Computed values

PBEsol predicts that AlB2P3 (P3m1) (remark: without LO-TO splitting) has an ω_max(Γ) of 748 1/cm.
LDA (VWN) gives CoSnSi (F-43m) (on the lattice of CoAlSi) a N(E) within ~0.2 eV of E_F of 0.343 states/eV per atom, an avg. Fermi velocity v_F of 7.879 10⁵ m/s and a max. atomic spin moment m_s of 0.000 μB.